Ca6RuO8 [Fm-3m] was studied in DFT-r2SCAN, where its shear modulus of elasticity equals 71 GPa and its E equals 176 GPa.
SnGe2O6 [P42/mnm] was studied in r2SCAN+rVV10, where its shear modulus of elasticity equals 126 GPa and its E equals 322 GPa.